* ZrScAg8 (C2/m): PBEsol bulk modulus 111 GPa
* ZnV2Se4 (C2/m): PET-OMat-S (machine-learned potential) bulk modulus 58 GPa
* Sc4Ag2CuAl (R-3m): SevenNet-0 (machine-learned potential) bulk modulus 78 GPa
* Ti2CuAl (P21/m): PET-MAD-S 1.6 (machine-learned potential) bulk modulus 109 GPa
* TaCoIr (Pmm2): MACE-MPA-0 (machine-learned potential) bulk modulus 276 GPa
* HfMn2As2 (I4/mmm): PBEsol bulk modulus 183 GPa
* FePdPt2Ni4 (P-4m2): PET-OMat-S (machine-learned potential) bulk modulus 175 GPa
* Ru3Ge (Pm-3m): PBEsol bulk modulus 274 GPa
* HgMg2Te3 (Imm2): AM05 bulk modulus 37 GPa
* 2H-InAgO2 (P63/mmc): PET-MAD-S 1.6 (machine-learned potential) bulk modulus 119 GPa
* Ta5W4 (P-3m1): PET-OMat-S (machine-learned potential) bulk modulus 228 GPa
* ordered HfGa0.5Al1.5 (R-3m): PBEsol bulk modulus 125 GPa
* Ca3Ta2O3Se4 (P6_3), on the lattice of Ca3Ta2O3S4: PBEsol bulk modulus 86 GPa
* Sc2Rh4ZnAl (P4/mmm): r2SCAN bulk modulus 173 GPa
* Fe5Co2Ni5 (C2/m): PBEsol bulk modulus 217 GPa
* ZnMn2TiO6 (R3): PBEsol bulk modulus 176 GPa